Computed values

compound; space group; theory; surface energy [J/m²]
MnGa3Nb11MoO36(1-10); No. 1; DFT-r2SCAN; 0.69